## m-HfO2, Ru_i defect, net spin moment: 2 μB for charge +4, 1 μB for charge +3
DD-r²SCAN results
remark: an unsure charge correction; the host also self-traps holes; such barriers missed their lab check, and real ones can be far lower
height of the crossing point above the initial-state minimum in the configuration coordinate diagram, hole capture at q = +3: 0.06 eV
Marcus activation energy for hole capture by the defect in charge state +3: 0.04 eV

## InGaZnO4 (P2/m), P on O's site, with its cations ordered, on the O site with 3 In + 1 Zn neighbours at a mean 2.12 Å, net spin 1 μB at charge +4 and 0 μB at charge +3
r²SCAN results
remark: it has rearranged away from the named sites; one charge is never the lowest (negative U); an unsure charge correction; one vibration describes it poorly; from an extrapolated curve; such barriers missed their lab check, and real ones can be far lower
classical thermal barrier for electron capture from the 1D configuration-coordinate model, starting charge state +4: 0.00 eV
Marcus electron-capture barrier, q = +4: 0.00 eV
Marcus activation energy for hole capture by the defect in charge state +3: 0.00 eV

## diamond cubic Si (#227), Ga_Si–C_i, total magnetic moment 1 μB for q = 0 and 0 μB for q = -1, metastable configuration at q = 0
r²SCAN results
remark: from an extrapolated curve; such barriers missed their lab check, and real ones can be far lower
height of the crossing point above the initial-state minimum in the configuration coordinate diagram, hole capture at q = -1: 0.55 eV

## wurtzite GaN, Ru_Ga defect, net spin moment: 1 μB for charge +2, 0 μB for charge +1
HSE results
remark: such barriers missed their lab check, and real ones can be far lower
height of the crossing point above the initial-state minimum in the configuration coordinate diagram, hole capture at q = +1: 0.00 eV
Marcus activation energy for hole capture by the defect in charge state +1: 0.00 eV

## 4H-SiC, Cd_Si defect, at the h site of Si, total magnetic moment 1 μ_B for q = -1 and 0 μ_B for q = -2
DD-r²SCAN results
remark: such barriers missed their lab check, and real ones can be far lower
classical thermal barrier for electron capture from the 1D configuration-coordinate model, starting charge state -1: 1.52 eV
Marcus electron-capture barrier, q = -1: 1.90 eV
Marcus activation energy for hole capture by the defect in charge state -2: 1.17 eV

## β-Si3N4 (#176), N_i defect, net spin moment: 1 μB for charge +2, 0 μB for charge +1
HSE results
remark: such barriers missed their lab check, and real ones can be far lower
height of the crossing point above the initial-state minimum in the configuration coordinate diagram, hole capture at q = +1: 0.34 eV

## Si2N2O (Cmc21), vacancy of N, net spin 1 μB at charge 0 and 0 μB at charge -1
r²SCAN results
remark: the same atoms are lower as another defect; such barriers missed their lab check, and real ones can be far lower
classical thermal barrier for electron capture from the 1D configuration-coordinate model, starting charge state 0: 0.41 eV
Marcus electron-capture barrier, q = 0: 0.38 eV
height of the crossing point above the initial-state minimum in the configuration coordinate diagram, hole capture at q = -1: 1.00 eV
Marcus activation energy for hole capture by the defect in charge state -1: 0.65 eV

## monoclinic Ga2O3, N_O defect, O sublattice position coordinated by 3 Ga atoms, mean separation 1.91 Å, total spin magnetization 1 μB (charge state +2), 0 μB (charge state +1), metastable state of the +1 defect
r²SCAN results
remark: the host also self-traps holes; from an extrapolated curve; such barriers missed their lab check, and real ones can be far lower
height of the crossing point above the initial-state minimum in the configuration coordinate diagram, hole capture at q = +1: 0.04 eV
Marcus activation energy for hole capture by the defect in charge state +1: 0.02 eV